Calculated properties

| Formula | Space group | System | Theory | Result |
|---|---|---|---|---|
| Ta4AlGa | Cmmm | - | LDA | energy of formation -0.12 eV per atom |
| Sc₃SbTe₂ | C2/c, no. 15 | - | r2SCAN | density 5.526 g/cm³; mean distance to the nearest neighbour 2.907 Å; lattice constant a 7.224 Å; lattice constant b 12.50 Å; lattice constant c 7.228 Å; β of the conventional cell 109.6 ° |
| K₂NaUBr₆ | Fm3̄m, no. 225 | - | HSE06 | net moment 0.30 μB per atom |
| Sc₄BiS₃ | I4/mmm, no. 139 | - | MACE-MPA-0 (machine-learned potential) | energy of formation -1.43 eV per atom |
| AlAsSiS | P3m1 | +1% biaxial strain in the (0001) plane, other dimensions held | HSE06+D3 | calculated smallest direct gap 2.660 eV; hole mass (harmonic mean over directions) 0.552 m_e; median energy of the optical transitions 5.830 eV; energy relative to the unstrained cell 2.265 meV/atom; mean in-plane stress, positive in tension 1.543 GPa |
| cobalt phosphosulphide | P2₁/c, no. 14 | - | PBE0 | calculated smallest direct gap 2.439 eV; median energy of the optical transitions 5.103 eV |
| SnSeTe | - | ultrathin sheet, biaxial in-plane strain ε = +2% | rev-vdW-DF2 | work function 5.73 eV |
| La₆Al₂NO | Fm3̄m, no. 225 | - | MACE-MPA-0 (machine-learned potential) | longitudinal speed of sound in a polycrystal 4.338 km/s; transverse speed of sound in a polycrystal 2.404 km/s; elastic Debye temperature 269.9 K |